Calculated properties

We ran r2SCAN+rVV10 on GaN(10-10):NH2,H (one NH2 per top Ga, one H per top N) + 6.1 HCl nm⁻² (0.99 nm² cell) and found that its back-bond scission count per cell is 0.
We ran r2SCAN+rVV10 on initially clean Ir(100) after adsorption of 3.4 N atoms per nm² (1.18 nm² cell) (remark: a rebuilt layer, which a real surface needn't reach) and found that its back-bond scission count per cell is 8.
We ran r2SCAN+rVV10 on β-Si3N4(10-10) with 4.5 NH2 and 4.5 NH per nm², after adsorbing 3.0 HCl per nm² (1.32 nm² cell) and found that its back-bond scission count per cell is 0.
We ran r2SCAN+rVV10 on initially bare InP(110), after adsorbing 2.7 Br per nm² (1.47 nm² cell) (remark: a rebuilt layer, which a real surface needn't reach) and found that its back-bond scission count per cell is 4.
We ran r2SCAN+rVV10 on mono-H-terminated Ge(100)-(2×1) (one H bonded to each dimer atom) following adsorption of 0.8 HCl per nm² (1.28 nm² cell) (remark: a rebuilt layer, which a real surface needn't reach) and found that its back-bond scission count per cell is 1.
When the surface formed by adsorbing HBr on bare Cu2O(111) at an areal density of 9.7 nm⁻² (1.24 nm² cell) is calculated with r2SCAN+rVV10 (remark: a rebuilt layer, which a real surface needn't reach), the back-bond scission count per cell is 33.